{"compound": "Ta4CP2", "space_group": "P-62m", "method": "r2SCAN meta-GGA", "reflectivity (450 nm) [%]": 50, "reflectivity (550 nm) [%]": 52, "reflectivity (633 nm) [%]": 53, "reflectivity (650 nm) [%]": 54}
{"compound": "HfZrTi", "space_group": "P-6m2, No. 187", "method": "r2SCAN meta-GGA", "bare plasma frequency ω_pl [eV]": 3.09, "rms band velocity at the Fermi level [×10⁵ m/s]": 2.97, "product of resistivity and mean free path [×10⁻¹⁶ Ω m²]": 16.7, "lowest free-carrier plasma energy [eV]": 3.09, "largest intraband plasma frequency [eV]": 3.11, "resistivity × MFP along the best axis [×10⁻¹⁶ Ω m²]": 16.4}